DFT results

Crystal	System	Functional	Remark	Result
C₃H₈NO₂S⁺ in aqueous solution	singlet, protonated at amine N, carboxyl O and thiol S; ligand, in any protonation state: L-cysteinate	B3LYP-D4/C-PCM with no outer waters	-	highest harmonic vibrational frequency 3685 1/cm
single Bi atom on freestanding graphene with an alternating N/O-substituted divacancy of 4 rim atoms	where it lands	r2SCAN+rVV10	this method missed its lab check	atom–sheet distance, measured from the sheet's mid-plane 2.06 Å
the gas-phase dissociative electron attachment e⁻ + HfClBr2 → HfBr2 + Cl⁻	-	ωB97M-V//ωB97X-D3(BJ)	not checked against measurements; spin-contaminated	thermochemical threshold at 0 K 1.46 eV
gas-phase conversion of AlCl₃ to Al(SiCl₃)Cl₂ via silylation by SiHCl₃ with release of HCl	-	transition-state theory with Eckart tunneling on r2SCAN-D4//ωB97X-D3(BJ)	not checked against measurements	log₁₀[k∞(100 °C)/(cm³ molec⁻¹ s⁻¹)] -34.3; log₁₀[k∞(200 °C)/(cm³ molec⁻¹ s⁻¹)] -30.1; log₁₀[k∞(300 °C)/(cm³ molec⁻¹ s⁻¹)] -27.4; log₁₀[k∞(400 °C)/(cm³ molec⁻¹ s⁻¹)] -25.4